Simulation summary

I4/mcm W5Si3(110) on P42/mnm TiO2(100) by r2SCAN+rVV10 with HSE06 band edges (remark: this method failed a lab check: a barrier's change between two metals on one substrate) -> electron injection barrier 0.45 eV, hole injection barrier 2.92 eV
film of Cu on InP(110) by r2SCAN with HSE06 band edges (remark: this method failed a lab check: a barrier's change between two contacts on one III–V crystal; this method failed a lab check: a barrier's change between two nitrides or other such compounds on Si or Ge) -> electron injection barrier 0.26 eV, hole injection barrier 1.07 eV; vs experiment: Cu on InP: Schottky barrier for electrons = 0.44 eV (300 K, n-type), Schottky barrier for holes = 0.85 eV ((110) face, 300 K, p-type, chemically etched surface, I-V)